Computed values

CaMnPtGe2 (I-4m2, no. 119) by r²SCAN => g(EF) 0.31 per eV per atom
MnMo6Te6 (C2/m) by r2SCAN+rVV10 => g(EF) 0.12 per eV per atom
NdIrGe2 (Immm, no. 71) by r²SCAN => g(EF) 0.34 per eV per atom
Y3Rh4In (R-3m, no. 166) by r²SCAN => g(EF) 0.38 per eV per atom
DyMnGa (P-62m) by r²SCAN => g(EF) 0.42 per eV per atom
CrSnO2 (R-3m, no. 166) by r2SCAN+U => g(EF) 0.096 per eV per atom
LaY14In (Amm2, no. 38) by r²SCAN => g(EF) 0.89 per eV per atom
Ti4AuC2S (P-6m2) by r²SCAN => g(EF) 0.59 per eV per atom
CaC12 (P6/mmm) by r2SCAN+rVV10 => g(EF) 0.19 per eV per atom
NiSbSe (Pmn21, no. 31) by r²SCAN => g(EF) 0.51 per eV per atom
Zr3Au2Zn (P4/mmm) by r²SCAN => g(EF) 0.63 per eV per atom
Sc5IrAg4 (P4/mmm, no. 123) by r²SCAN => g(EF) 0.71 per eV per atom